Simulation summary

[HSE] tetragonal (P42/nmc) HfO2 with Gd on 6.25% of the cation sites and compensating vacancies on 1.56% of the O sites, stress-free, one quasi-random Hf30Gd2O63 cell (remark: the same calculation in r2SCAN+rVV10 missed its lab check; the tetragonal cell is distorted, and is tetragonal only on average; the cell is held, and may deform if free; functionals disagree widely): tr(ε^S)/3 (static, relative) = 27.1, smallest principal component of the clamped static dielectric tensor = 21.4, intermediate principal static dielectric constant (strain-clamped) = 28.4, largest principal static relative permittivity ε^S = 31.7
[GGA-PBEsol] Ruddlesden-Popper Ba3Ti2O7, (001) film at +2% biaxial strain, space group Fmm2, the ideal Ruddlesden-Popper cell's axes a ≤ b, single domain at 0 K and fixed strain (remark: the same calculation in r2SCAN+rVV10 missed its lab check; the cell is polar, so this may be a frozen ferroelectric's response): mean static dielectric constant ε_0 = 31.4, static dielectric constant perpendicular to the film = 24.3, zero-frequency relative permittivity along a = 35.0, b-axis static dielectric constant = 35.0, c-axis static dielectric constant = 24.3
[LDA] monoclinic (P21/c) Hf0.5Zr0.5O2 with La on 3.12% of the cation sites, Sc on 3.12% of the cation sites and compensating vacancies on 1.56% of the O sites, stress-free, one quasi-random Hf15Zr15LaScO63 cell: tr(ε^S)/3 (static, relative) = 18.8, smallest principal component of the clamped static dielectric tensor = 15.7, intermediate principal static dielectric constant (strain-clamped) = 19.7, largest principal static relative permittivity ε^S = 21.0
[r²SCAN] Ba-doped tetragonal (P42/nmc) Hf0.25Zr0.75O2 with Ba on 6.25% of cation sites and compensating vacancies on 3.12% of O sites, fully relaxed, single Zr23Hf7Ba2O62 SQS (remark: the same calculation in r2SCAN+rVV10 missed its lab check; the tetragonal cell is distorted, and is tetragonal only on average; linear only in small fields): tr(ε^S)/3 (static, relative) = 39.4, smallest principal component of the clamped static dielectric tensor = 30.0, intermediate principal static dielectric constant (strain-clamped) = 38.3, largest principal static relative permittivity ε^S = 49.8